## tantalum ditelluride, 2D sheet
PBEsol results
lowest optical phonon at the zone centre (negative if imaginary): 108.7 cm⁻¹

## Ga4P3As [P-4m2], -1.6% biaxial strain in the (001) plane
GFN1-xTB (tight binding) results
lowest optical phonon at the zone centre (negative if imaginary): 64.35 cm⁻¹

## ZrSiGe2 [Amm2]
PET-OMat-S (machine-learned potential) results
lowest optical phonon at the zone centre (negative if imaginary): 79.13 cm⁻¹

## Sc<sub>2</sub>InN<sub>3</sub> [I4/mmm], -1% isotropic strain within the (001) plane
PBE results
lowest optical phonon at the zone centre (negative if imaginary): 133.2 cm⁻¹